| formula | space group | case | theory | result |
|---|---|---|---|---|
| ZnPbSeTe | R3m | on the lattice of CdZnSeTe | PBE | mean nearest-neighbor separation 2.537 Å; average of the 4 shortest interatomic distances from the Pb site 2.850 Å |
| Zr3SiO8 | Pmm2 | on the lattice of Zr3TiO8 | PBEsol | mean nearest-neighbor separation 1.917 Å; average of the 4 shortest interatomic distances from the Si site 1.813 Å |
| Ti<sub>2</sub>SnPbO<sub>6</sub> | P4/mmm | on the lattice of PbSnHf2O6 | PBEsol | mean nearest-neighbor separation 2.215 Å; average of the 6 shortest interatomic distances from the Ti site 2.050 Å |
| ordered ZrS<sub>0.5</sub>Se<sub>1.5</sub> | - | freestanding sheet | r²SCAN | mean nearest-neighbor separation 2.630 Å; vertical height h between the lowest and highest atoms 3.161 Å; lattice constant a 6.546 Å; lattice constant b 7.562 Å; average of the 6 shortest interatomic distances from the Zr site 2.666 Å |
| AlGaInP<sub>3</sub> | Imm2 | on the lattice of InGaAlAs3 | PBEsol | mean nearest-neighbor separation 2.491 Å; average of the 4 shortest interatomic distances from the P site 2.517 Å |
| SnTaTe<sub>4</sub> | - | freestanding sheet, +1% biaxial strain in its plane | PBEsol | mean nearest-neighbor separation 2.808 Å; vertical height h between the lowest and highest atoms 3.438 Å; distance from tin to the closest atom in its first coordination shell 2.971 Å; d<sub>max</sub> from Sn to its first coordination shell 3.024 Å |
| ordered Al<sub>0.25</sub>In<sub>0.5</sub>Ga<sub>0.25</sub>N | Cm | +1.5% shear strain between [010] and [100] | PBE | mean nearest-neighbor separation 1.991 Å; distance from aluminum to the closest atom in its first coordination shell 1.887 Å; d<sub>max</sub> from Al to its first coordination shell 1.993 Å |
| BaB<sub>6</sub> | Pm-3m | -3.6% biaxial strain in the (110) plane, other dimensions held | PBEsol | mean nearest-neighbor separation 1.871 Å; distance from boron to the closest atom in its first coordination shell 1.655 Å; d<sub>max</sub> from B to its first coordination shell 1.760 Å |
| LaTe<sub>3</sub> | - | freestanding sheet, -1% biaxial strain in its plane | PBE | mean nearest-neighbor separation 3.173 Å; vertical height h between the lowest and highest atoms 9.656 Å; distance from lanthanum to the closest atom in its first coordination shell 3.247 Å; d<sub>max</sub> from La to its first coordination shell 3.434 Å |
| GeSb<sub>2</sub>Te<sub>4</sub> | - | freestanding sheet, +2% biaxial strain in its plane | PBE | mean nearest-neighbor separation 3.004 Å; vertical height h between the lowest and highest atoms 10.94 Å; distance from tellurium to the closest atom in its first coordination shell 2.860 Å; d<sub>max</sub> from Te to its first coordination shell 3.327 Å |
| ordered Cd<sub>0.75</sub>Zn<sub>0.25</sub>S | Pm | on the lattice of Cd3ZnSe4 | r²SCAN | mean nearest-neighbor separation 2.548 Å; average of the 4 shortest interatomic distances from the S site 2.609 Å |
| InAlO3 | R32 | +3% uniaxial strain along [1-100], other dimensions held | PBEsol | mean nearest-neighbor separation 1.983 Å; distance from oxygen to the closest atom in its first coordination shell 1.924 Å; d<sub>max</sub> from O to its first coordination shell 2.110 Å |
| Sn<sub>3</sub>ZnO<sub>4</sub> | I4mm | +2% uniaxial strain along [001], other dimensions held | PBE+D3(BJ) | mean nearest-neighbor separation 2.102 Å; distance from zinc to the closest atom in its first coordination shell 2.020 Å; d<sub>max</sub> from Zn to its first coordination shell 2.020 Å |
| NiTi<sub>2</sub>Si<sub>6</sub> | Immm | on the lattice of Co2NiSi6 | PBEsol | mean nearest-neighbor separation 2.216 Å; average of the 8 shortest interatomic distances from the Ti site 2.413 Å |
| CaGa2As2 | R-3m | on the lattice of CaGa2Sb2 | PBE | mean nearest-neighbor separation 2.785 Å; average of the 3 shortest interatomic distances from the As site 2.719 Å |
| SnSi<sub>5</sub>C<sub>6</sub> | P3m1 | +2.4% biaxial strain in the (0001) plane, other dimensions held | PBE | mean nearest-neighbor separation 1.921 Å; distance from carbon to the closest atom in its first coordination shell 1.862 Å; d<sub>max</sub> from C to its first coordination shell 2.084 Å |
| AlInScN<sub>3</sub> | P3m1 | +3.6% shear strain between [1-100] and [0001] | PBE | mean nearest-neighbor separation 2.158 Å; distance from indium to the closest atom in its first coordination shell 2.243 Å; d<sub>max</sub> from In to its first coordination shell 2.364 Å |
| ZrMoSe<sub>4</sub> | P-6m2 | +2% biaxial strain in the (0001) plane, other dimensions held | rev-vdW-DF2 | mean nearest-neighbor separation 2.644 Å; distance from selenium to the closest atom in its first coordination shell 2.603 Å; d<sub>max</sub> from Se to its first coordination shell 2.686 Å |
| GaYInScN<sub>4</sub> | P2/m | +1.6% uniaxial strain along [100], other dimensions held | PBEsol | mean nearest-neighbor separation 2.216 Å; distance from indium to the closest atom in its first coordination shell 2.243 Å; d<sub>max</sub> from In to its first coordination shell 2.447 Å |
| AlInSTe<sub>2</sub> | - | freestanding sheet | PBE | mean nearest-neighbor separation 2.722 Å; vertical height h between the lowest and highest atoms 6.688 Å; lattice constant a 3.924 Å; average of the 3 shortest interatomic distances from the Al site 2.463 Å |
| BiSbSeTe<sub>2</sub> | - | freestanding sheet, on the lattice of InSbSeTe2 | PBE | mean nearest-neighbor separation 3.021 Å; vertical height h between the lowest and highest atoms 7.278 Å; average of the 6 shortest interatomic distances from the Bi site 3.073 Å |
| Sb | - | sheet, +1% biaxial strain in its plane | PBEsol | mean nearest-neighbor separation 2.823 Å; vertical height h between the lowest and highest atoms 2.793 Å; distance from antimony to the closest atom in its first coordination shell 2.823 Å; d<sub>max</sub> from Sb to its first coordination shell 2.928 Å |
| MnCaSb<sub>2</sub> | I4/mmm | on the lattice of BaMnSb2 | PBE | mean nearest-neighbor separation 3.092 Å; average of the 12 shortest interatomic distances from the Ca site 3.735 Å |
| spinel Rh<sub>2</sub>MnO<sub>4</sub> | - | +2.4% biaxial strain in the (001) plane, other dimensions held | PBEsol | mean nearest-neighbor separation 2.061 Å; distance from rhodium to the closest atom in its first coordination shell 2.060 Å; d<sub>max</sub> from Rh to its first coordination shell 2.069 Å |